Computed values

| formula | space group | system | theory | remark | result |
|---|---|---|---|---|---|
| monoclinic YAl3N4 | Cm | Si_Y defect, atomically ordered alloy, each species in equilibrium with its pure elemental phase | r2SCAN with HSE06 band edges | not checked against measurements | defect formation energy E^f for a mid-gap Fermi level -1.55 eV; ground-state defect charge for E_F − E_V = E_g/2 1 e |
| cleavage of the Si–Si bond in the Si cluster model SiH2(OH)-SiH2SiH3 by HF in water | - | associative pathway, 3 additional explicit waters, etchant concentration 1 mol/L | ωB97M-V/SMD//B3LYP-D4 | this method missed its lab check | maximum Gibbs energy rise from the reactants or any minimum to a later transition state at 25 °C 74.8 kJ mol⁻¹; base-10 logarithm of the per-bond Eyring rate in s⁻¹ at 25 °C and an etchant concentration of 1 mol L⁻¹ -0.3; log10 of the dilute-limit bimolecular TST rate constant per bond in M⁻¹ s⁻¹ at 25 °C -0.3 |
| amorphous InGaZnO4 (cooled at 3 K/ps) | - | In atom (bonded to 6 O at 2.10 to 2.26 Å), defect-free, quenched sample 1 | LAK on r2SCAN geometries | such values missed their lab check, which had only other elements; a learned potential made the glass | ¹¹⁵In NMR quadrupolar coupling parameter C_Q -76 MHz |
| Si0.5Ge0.5(100)-2×1 with 1 ML of H (one on every dimer atom) | - | Cl atom (bonded to Hf; one of 4 alike) of intact adsorbed HfCl4, adsorbate coverage of 0.82 per nm² | r2SCAN ΔSCF on r2SCAN+rVV10 geometries | its lab check passed, but had no case like this; one random arrangement of the alloy | Cl 2p3/2 core-level binding energy (CLBE, from the surface's pre-adsorption vacuum level, aligned to one measured peak) 204.30 eV |
| bare Co(0001) | - | C atom (in C4H9S; bonded to 2 H and 2 C; one of 2 alike) of reacted BuSH (split into C4H9S (on Co) and H (on Co)), coverage 1.19 per nm² | r2SCAN ΔSCF on r2SCAN+rVV10 geometries | not checked against measurements; other products may be lower; the hole is probably overscreened in this small cell | core-level C 1s binding-energy shift (relative to C bonded to 2 H and 2 C in gaseous BuSH, 1.52 and 1.53 Å from its heavy neighbours, after adding the adsorbate-free surface's work function) -1.04 eV; final-state (screening) part of the C 1s shift (relative to C bonded to 2 H and 2 C in gaseous BuSH, 1.52 and 1.53 Å from its heavy neighbours, after adding the adsorbate-free surface's work function) -1.78 eV |
| 3C-SiC | F-43m | Mg_i defect, defects of charge +2 at 1 × 10²⁰ cm⁻³, no scattering by free electrons or holes | PBEsol (partly with r2SCAN force constants) + T-matrix and Boltzmann transport | the same calculation in r2SCAN missed its lab check on dopants that give free carriers; the defect's scattering is probably a little low | average phonon-defect scattering rate at 2 THz 0.17 ns⁻¹; average phonon-defect scattering rate at 3 THz 1.0 ns⁻¹; average phonon-defect scattering rate at 4 THz 4.0 ns⁻¹; average phonon-defect scattering rate at 6 THz 34 ns⁻¹; average phonon-defect scattering rate at 8 THz 140 ns⁻¹; average phonon-defect scattering rate at 12 THz 230 ns⁻¹ |
| lutetium-doped wurtzite AlN (8.33% of cation sites) | - | zero external stress, random alloy modelled by one Al44Lu4N48 SQS, no domain walls | r2SCAN meta-GGA | not checked against measurements | piezoelectric stress constant e33 1.65 C/m2; piezoelectric stress constant e31 -0.62 C/m2; piezoelectric stress constant e15 -0.29 C/m2; effective piezoelectric stress coefficient e31,f of a clamped film -1.20 C/m2 |
| one iridium atom on free-standing graphene with a six-atom hole (one ring) whose 6 rim atoms each carry one fluorine atom | - | - | rev-vdW-DF2 on r2SCAN+rVV10 geometries | the same calculation in r2SCAN+rVV10 missed its lab check; a lower state that displaces an atom of the sheet isn't counted | depth of the deepest binding site below the free-atom energy (positive if bound) 2.24 eV; most favorable site energy, adatom on the perfect sheet as reference -0.74 eV |
| amorphous Al2O3 with 7.2 OH per 100 Å² of surface | - | reaction O-H* + Hf(NMe2)4 → O-Hf(NMe2)3* + HNMe2 (Hf(NMe2)4 = tetrakis(dimethylamido)hafnium) at a full inhibitor layer of butylphosphonic acid (bound by BuPO3H2 + OH* → PC4H10O3* + H2O; 5.4 per nm²), 1.11 nm² supercell, gas pressure 10 Pa | transition-state theory on HSE06-D3(BJ)//r2SCAN+rVV10 | not checked against measurements; from a constrained structure, not a true saddle; one patch of a glass that a learned potential made; the final products' energy is unknown; the reference layer relaxed to a lower form; the slab has a lower form; with estimated vibrations | lg(r_net / s⁻¹) per site, competing pathways excluded, T = 150 °C -171.2; lg(r_net / s⁻¹) per site, competing pathways excluded, T = 250 °C -139.5; lg(r_net / s⁻¹) per site, competing pathways excluded, T = 350 °C -118.0 |
| α-cristobalite SiO2(101) with 4.9 Q³ silanols/nm² | - | Hf atom (bonded to 4 O, and to O of the surface) of intact adsorbed Hf(OiPr)4, adsorbate coverage of 0.61 per nm² | r2SCAN+rVV10 | at best metastable, as a reacted form is lower | smallest bonded Hf–O distance 1.91 Å; longest Hf-O bond distance 2.02 Å; Hf–O(surf) bond length 2.38 Å; z coordinate relative to the highest non-hydrogen atom of the slab without adsorbate 2.2 Å |
| Si–N bond cleavage in the silicon oxynitride cluster model Si(NHSiH3)(OSiH3)(OH)-NHSiH3 by OH⁻ in aqueous solution | - | associative pathway, 3 additional explicit waters, etchant concentration 1 mol/L | PBE0-D3(BJ)/SMD//B3LYP-D4 | this method missed its lab check; ωB97M-V's Si-N barriers are far below those from measured etch rates | maximum Gibbs energy rise from the reactants or any minimum to a later transition state at 25 °C 45.7 kJ mol⁻¹; base-10 logarithm of the per-bond Eyring rate in s⁻¹ at 25 °C and an etchant concentration of 1 mol L⁻¹ 4.8 |
| Ca2Ni3Ge2 | Pmma | r2SCAN structure, axes b < c < a | r2SCAN meta-GGA | - | ballistic conductance per unit area across the (111) plane 0.443 ×10¹⁵ S/m² |
| amorphous multicomponent oxide with In, Ga and Zn cations in a mole ratio of 1:2:1 | - | O atom (bonded to 1 In and 2 Ga; 2.46 Å from the defect) at interstitial H (charge -1; as a hydroxyl; nearest metals Ga at 2.5 Å, Ga at 2.6 Å, Ga at 2.9 Å, Ga at 3.0 Å and Zn at 3.2 Å) | LAK on r2SCAN geometries | such values missed their lab check; a learned potential made the glass; metals trap two of the electrons, and in HSE06 such forms are almost never as stable as charge +1 | nuclear quadrupole coupling constant C_Q of ¹⁷O 4.11 MHz |
| gas-phase dissociative ionization e⁻ + PH2(NHtBu) → PH2 + NHtBu⁺ (rearranged) + 2 e⁻ | - | - | PBE0-D3(BJ)//ωB97X-D3(BJ) | not checked against measurements | reaction threshold energy from thermochemistry at 0 K 7.89 eV |
| free-standing HfO2 slab (parent phase: tetragonal P42/nmc, orientation: (001), cation layers: 6) | - | 1 adsorbed NH3 per face per 25 Å² surface unit cell, indices based on a 3.6 × 3.6 × 5.2 Å unit cell | LDA on r2SCAN+rVV10 geometries | not checked against measurements; the film left that phase as it relaxed, and what it became depends on the search | slab energy in excess of the bulk crystal and free NH3 at 0 K, divided by the total area of both surfaces 0.344 J m-2; relative energy ΔE taking the bulk m-phase (P21/c) and isolated NH3 at 0 K as zero 205.5 meV per cation; ΔE per adsorbed NH3 with respect to the clean film (negative when adsorption is favored) -2.229 eV |
| Si(110), with one H on each top Si atom | - | etch step (*Si)(*SiH)2SiF + HF(g) + HF(g) → (*Si)(*SiH)SiF2 + *SiH2 + HF(g) (HF breaking the Si-Si chain bond, with a second HF as the proton's relay), 1.25 nm² cell | RPBE//r2SCAN+rVV10 | not checked against measurements | total binding energy of the two coadsorbed reactants relative to the free molecules and surface (negative if bound) -0.30 eV; reaction energy from separated reactants to separated products 0.26 eV; energy of the adsorbed products relative to the separated reactants 0.14 eV; energy required to desorb the volatile reaction product 0.11 eV |
| reaction HCOOH* → HCO* + OH* on Ru(0001) precovered with 1.9 (Cp) per nm² | - | A = 1.59 nm² | harmonic transition-state theory on RPBE//rev-vdW-DF2 | any barrier to entering the layer is left out; may be too fast, as any rise to the separated fragments isn't counted; a reactant or product has no intact minimum | log10 of the probability of reaction per impinging gas molecule at 300 °C, provided the layer does not block it -9.0 |
| α-AlF3 | R-3c | H_F defect | r2SCAN with HSE06 band edges | - | highest thermodynamically stable charge state 2 e; lowest stable net charge 0.00 e |
| monoclinic ZrO2 | P21/c | (F_O + F_i) complex, 0 charge state, on the oxygen site with 3 zirconium neighbors between 2.05 and 2.16 Å | r2SCAN meta-GGA | - | O Bader charge (one atom, 4.5 Å from the defect center) -1.35 e; Zr Bader charge (one atom, 4.8 Å from the defect center) 2.67 e |
| Ge(100)-(2×1), with one H on each dimer atom | - | ordered monolayer of the alkene C14H28 (Ge-H* + R-CH=CH2 → Ge-CH2CH2R*, R = dodecyl), 3.13 molecules per nm², 1 per cell | rev-vdW-DF2 | this kind of calculation missed its lab check; such changes were mostly too negative | coating-induced work function change Δφ from the vacuum level shift under flat-band conditions -0.68 eV |
| Al | Fm-3m | free-standing 1.15 nm thick (111) film, 5 atomic layers, with 7.3 F atoms/nm² adsorbed in an ordered layer on the top face | r2SCAN meta-GGA | - | density of states at the Fermi energy per conductor atom 0.409 states/(eV atom) |
| In2O3 in the amorphous phase | - | O atom (bonded to 4 In; 3.40 Å from the defect) at interstitial H (charge -1; as a hydroxyl; nearest metals In at 2.6 Å, In at 2.6 Å, In at 2.8 Å, In at 2.9 Å and In at 3.0 Å) | r2SCAN meta-GGA | not checked against measurements; a learned potential made the glass; it may ionize in a larger cell; metals trap two of the electrons, and in HSE06 such forms are almost never as stable as charge +1; includes a lasting rearrangement of the glass; without the cell's charged background, about 0.2 eV higher per unit of positive charge; with the core hole its sign may differ | O 1s binding energy shift in the initial-state approximation, relative to the O mean in the pristine film 0.34 eV; defect-induced initial-state shift in the O 1s binding energy of the same atom 0.12 eV |
| amorphous indium-gallium oxide (1:1 In:Ga) | - | In atom (bonded to 5 O at 2.04 to 2.32 Å), defect-free quenched configuration #2 | LAK on r2SCAN geometries | such values missed their lab check, which had only other elements; a learned potential made the glass; the sign means little, as η is near 1 | ¹¹⁵In NMR quadrupolar coupling parameter C_Q -258 MHz |
| amorphous multicomponent oxide with In, Ga and Zn cations in a mole ratio of 5:1:6 | - | O atom (bonded to 1 In and 3 Zn; 2.99 Å from the defect) at an O vacancy holding one H (charge -1; as H on metal; the missing O was bonded to 1 In, 1 Ga and 2 Zn; nearest metals Zn at 2.0 Å, In at 2.1 Å, Zn at 2.3 Å, Ga at 2.4 Å and Zn at 2.9 Å) | r2SCAN meta-GGA | such values missed their lab check; a learned potential made the glass; it may ionize in a larger cell; metals trap two of the electrons, and in HSE06 such forms are almost never as stable as charge +1 | nuclear quadrupole coupling constant C_Q of ¹⁷O 3.95 MHz; EFG tensor asymmetry 0.46 |